Calculated properties

r2SCAN+U shifted to the HSE06 gap gives MgFeF₄ [P-1] a refractive index at 589 nm (at 51° from b) of 1.47, a refractive index at 589 nm (at 39° from a) of 1.49 and a refractive index at 589 nm (at 8° from c) of 1.49.

r2SCAN+rVV10 predicts that C10H9O3N2Cl·H2O [P1] has an electrons per atom (filled shells, C 2p) of 2.6, a band centre from the valence band top (filled shells, C 2p) of -4.70 eV, an electrons per atom (filled shells, H 1s) of 0.6, a band centre from the valence band top (filled shells, H 1s) of -5.76 eV, an electrons per atom (filled shells, O 2p) of 4.8 and a band centre from the valence band top (filled shells, O 2p) of -3.54 eV.

DFT-r2SCAN predicts that SrZrTaIr₂ [I-4m2] has a resistivity times mean free path along worst axis of 22.9 ×10⁻¹⁶ Ω m².

r2SCAN+U gives CrVO4 [Imma] a nearest neighbours (V–O) of 1.69 Å and a nearest neighbours (Cr–O) of 1.97 Å.

DFT-r2SCAN gives Ti₃Fe₅ [P4/mmm] a volume of 13.2 Å³/atom.

DFT-r2SCAN predicts that CaNbPd₆ [P4/mmm] has a states at the Fermi level per eV per atom of its element (Ca 3d) of 0.11, a states at the Fermi level per eV per atom of its element (Nb 4d) of 0.55 and a states at the Fermi level per eV per atom of its element (Pd 4d) of 0.065.

DFT-r2SCAN gives Pd₃Au₄Bi [Immm] a plasma frequency of 5.27 eV, a rms Fermi velocity of 6.36 ×10⁵ m/s, a resistivity times mean free path of 12.2 ×10⁻¹⁶ Ω m², a lowest plasma frequency of 4.53 eV, a highest plasma frequency of 5.88 eV and a resistivity times mean free path along best axis of 10.4 ×10⁻¹⁶ Ω m².

DFT-HSE06 gives Nd₂Ti₄O₁₁ [C2/c] (remark: 4f levels left out) a calculated band gap of 4.89 eV.

r2SCAN+rVV10 gives KTlIn₂Cl₄ [P2/m] a volume of 31.5 Å³/atom.

r2SCAN shifted to the HSE06 gap gives CsBr₂F₇ [P2₁/c] a refractive index at long wavelengths of 1.65, an electronic permittivity of 2.74, a refractive index at 589 nm of 1.68, a birefringence at long wavelengths of 0.080, a birefringence at 589 nm of 0.090 and a Abbe number of 32.

DFT-r2SCAN predicts that Ti₆MoFe₅ [Immm] has a nearest neighbours (Ti–Fe) of 2.56 Å and a nearest neighbours (Ti–Mo) of 2.63 Å.

DFT-r2SCAN predicts that Sc₆GeAs₃S₂ [C2/m] has an elastic constant (C46) of -7.1 GPa.

DFT-r2SCAN predicts that La₂Rh₄AlGe₃ [P-4m2] has a formation energy of -0.96 eV/atom.

DFT-r2SCAN gives CaAgBiF₆ [P4₂nm] a distance to the next valence band of 0.00 eV.

DFT-r2SCAN predicts that Cu₂HgSiSe₄ [I-42m] has a mean electron effective mass of 0.08 m_e.

DFT-r2SCAN predicts that Ag₆CdF₁₂ [R-3] has a states at the Fermi level of 0.37 per eV per atom.

DFT-r2SCAN predicts that TaFe2Al5 [I4/mmm] has a plasma frequency of 1.95 eV, a rms Fermi velocity of 2.44 ×10⁵ m/s, a resistivity times mean free path of 35.8 ×10⁻¹⁶ Ω m², a lowest plasma frequency of 1.82 eV, a highest plasma frequency of 2.01 eV and a resistivity times mean free path along best axis of 33.5 ×10⁻¹⁶ Ω m².

r2SCAN+rVV10 gives Th₂H₂TeSe₂ [R-3m] a calculated band gap of 2.50 eV.

DFT-r2SCAN predicts that BaDyIO6 [P312] has an electrons per atom (filled shells, Ba 5p) of 5.9, a band centre from the valence band top (filled shells, Ba 5p) of -10.20 eV, an electrons per atom (filled shells, Dy 5d) of 1.2, a band centre from the valence band top (filled shells, Dy 5d) of -2.48 eV, an electrons per atom (filled shells, I 5p) of 1.4 and a band centre from the valence band top (filled shells, I 5p) of -5.60 eV.

DFT-r2SCAN gives Nb₄SnC₂Sb [P-6m2] an absorption of a small sphere in water (400 to 700 nm) of 15 μm²/μm³ and an absorption of a small sphere in water (700 to 1350 nm) of 4.6 μm²/μm³.

r2SCAN+rVV10 predicts that C30H24CoN4O8 [P-1] has a gap slope with pressure of -29.1 meV/GPa, a calculated gap slope with log volume of 0.41 eV, a calculated least direct gap slope with log volume of 0.33 eV and a hydrostatic bulk modulus of 14.0 GPa.

DFT-r2SCAN predicts that Ti₅Ta₂Mo₅ [C2/m] has a mean Bader basin volume (Ti) of 11.2 Å³, a mean Bader basin volume (Ta) of 20.9 Å³ and a mean Bader basin volume (Mo) of 19.7 Å³.

DFT-r2SCAN gives RuAsTe [P2₁] an electrons per atom (filled shells, Ru 4d) of 7.4, a band centre from the valence band top (filled shells, Ru 4d) of -2.23 eV, an electrons per atom (filled shells, As 4s) of 1.7, a band centre from the valence band top (filled shells, As 4s) of -10.80 eV, an electrons per atom (filled shells, As 4p) of 3.4 and a band centre from the valence band top (filled shells, As 4p) of -3.15 eV.

DFT-r2SCAN gives Co₃Rh₂Se₈ [C2/m] a net magnetic moment of 0.00 μB/atom.